First-principles data

Task: estimate the DFT (PBEsol) result for fcc palladium.
Answer: longitudinal sound speed in the polycrystalline material 4.741 km s⁻¹, polycrystalline shear wave velocity 2.052 km s⁻¹ and Debye temperature (elastic) 282.9 K
Experimentally, it has a longitudinal speed of sound of 4372 m/s (polycrystal, 293 K), a transverse speed of sound of 1932 m/s, or 1.932 km/s (polycrystal, 293 K) and a Debye temperature of 275 K.